First-principles data

[r²SCAN] zeta-diniobium pentoxide, substitutional Ca on the Nb site: displacement of the Ca atom from the lattice site (charge -1) = 0.05 Å